An O atom (bonded to 2 In and 1 Zn; 2.81 Å from the defect) at an O vacancy holding one H (charge +1; as H on metal; the missing O was bonded to 2 In and 1 Zn; nearest metals Zn at 1.9 Å, In at 2.2 Å, In at 2.5 Å, Zn at 3.2 Å and In at 3.2 Å) in amorphous ternary oxide containing indium and zinc in a mole ratio of 5 to 1 was studied in HSE06 on r2SCAN geometries (remark: such values missed their lab check; a learned potential made the glass), where its C_Q(¹⁷O) equals -4.12 MHz.